[the study of a defect (r²SCAN, against HSE06's band edges)] ordered Mg0.5Cd0.5SiAs2 (I-4), silver replacing magnesium (AgMg): defect's formation energy in mid-gap, under the growth that favours it = 0.40 eV, defect's formation energy in mid-gap on its cheapest site, under the growth that favours it = 0.40 eV
[DFT-r2SCAN] CsCl-type RuSi, without spin polarization: formation energy = -0.65 eV/atom; vs measured: RuSi (phase not stated): formation enthalpy = -67 kJ/mol (298 K)
[DFT-r2SCAN] Fe3Ni13 (P4/mmm): root-mean-square Fermi velocity = 4.56 10⁵ m/s, plasma frequency along a = 6.11 eV, plasma frequency along b = 6.11 eV, plasma frequency along c = 5.98 eV
[r²SCAN+U] CaMnSnO4 (Pnma): net magnetic moment = 0.00 μB/atom
[r²SCAN+rVV10] Au3F8 (P21/c): density = 8.01 g/cm³, energy above competing phases = -20 meV/atom, cohesive energy = 2.82 eV/atom
[DFT-r2SCAN] CaSc2Rh3 (P4/mmm): density = 6.92 g/cm³, energy above competing phases = 3 meV/atom, cohesive energy = 5.26 eV/atom, states at Fermi level = 0.32 per eV per atom
[DFT-r2SCAN] BaLaCuO2(BO3) (P4bm): net magnetic moment = 0.00 μB/atom
[DFT-r2SCAN] ScFe2 (Fd-3m): shear modulus = 65 GPa, Young's modulus = 165 GPa
[DFT-r2SCAN] KC4O3N2H4Br (P21/c): density = 2.11 g/cm³, energy above competing phases = 86 meV/atom, cohesive energy = 4.77 eV/atom
[DFT-r2SCAN] HfTi2O6 (C2/m): volume = 11.5 Å³/atom
[the study of a defect (r²SCAN, against HSE06's band edges, with one trapped carrier's self-interaction removed)] forsterite (Mg2SiO4), lithium replacing magnesium (LiMg): defect's formation energy in mid-gap, under the growth that favours it = -0.07 eV
[DFT-r2SCAN] Ni2Ga2Ge (P-3m1): formation energy = -0.30 eV/atom
[r²SCAN+rVV10] MgRh2Sb (Fm-3m), without spin polarization: density = 9.43 g/cm³, cohesive energy = 4.60 eV/atom, states at Fermi level = 0.998 per eV per atom
[r²SCAN+U] CaCuF4 (I4/mcm): bulk modulus = 88 GPa
[DD-r²SCANH] Sm2O2Te (I4/mmm) (remark: 4f levels left out): calculated band gap = 2.58 eV
[r²SCAN+U] CaNiSi2O6 clinopyroxene(111): surface energy = 1.20 J/m2
[DFT-r2SCAN] Mn3Al5 (P4/mmm), without spin polarization: formation energy = -0.01 eV/atom
[DFT-r2SCAN] TmCo2Ge2 (I4/mmm): formation energy = -0.54 eV/atom
[DFT-PBEsol] ScAgIn2 (P4/mmm): formation energy = -0.35 eV/atom
[DFT-r2SCAN] Lu2Te4O11(001) (C2/c): semilocal electron affinity = 1.75 eV, semilocal ionisation energy = 5.62 eV
[r²SCAN+rVV10] Cs2SnP2(110) (Ibam): surface energy = 0.26 J/m2
[DFT-r2SCAN] MgTi3N4 (Cmmm): elongation of the equilibrium shape = 1, flatness of the equilibrium shape = 1.02, mean surface energy of the equilibrium shape = 1.388 J/m², formation energy of a 5 nm particle = -1.646 eV per atom, sphericity of the equilibrium shape = 0.81
[r²SCAN, against HSE06's band edges] Zn2SiO4 (I-42d), bismuth replacing silicon (BiSi): defect's donor level, below the conduction-band bottom = 2.50 eV, defect's acceptor level, above the valence-band top = 3.18 eV, defect's deepest level, from the nearer band edge = 2.24 eV
[DFT-r2SCAN] Mg2Co3Si (P63/mmc): shear modulus = 81 GPa, Young's modulus = 200 GPa
[DFT-r2SCAN] PaSc3 (P-6m2): energy of the cheapest swap of two unlike atoms = 0.81 eV
[DFT-r2SCAN] SrZr2N3 (Pnma): formation energy = -1.52 eV/atom
[DFT-r2SCAN] Bi3InS6 (R3m), neutral indium vacancy defect (VIn): change of the net moment by a vacancy = 1 μB
[DFT-r2SCAN] Cu3NiO6 (P2/m): shear modulus = 58 GPa, Young's modulus = 159 GPa
[DFT-r2SCAN] NaSbClF3 (Pbca): density = 3.65 g/cm³, energy above competing phases = 5 meV/atom, cohesive energy = 3.62 eV/atom
[DFT-r2SCAN] PtSnO4 (P2/m), neutral oxygen vacancy defect (VO): change of the net moment by a vacancy = 0.00 μB
[r²SCANh] ordered PbHf0.0625Ti0.9375O3 (Fm-3m): volume = 12.2 Å³/atom
[r²SCAN+rVV10] HgIn4Te3 (P2/c): volume = 29.2 Å³/atom